[PBE] ZnSc2S4 (space group Fd-3m): lattice constant a = 10.540 Å; vs experiment: a = 10.483 Å (spinel)